{"compound": "Co", "space_group": "P63/mmc", "system": "cleavage through a sheet of Zr on Co sites in the (0001) plane, 4.78 Zr per nm² or 1 per 4 primitive cells of the plane, neutral cell, cut between atomic planes 1.98 Å apart", "method": "PBEsol", "cohesive stress at a rigid separation of 2.2 Å [GPa]": 6.30}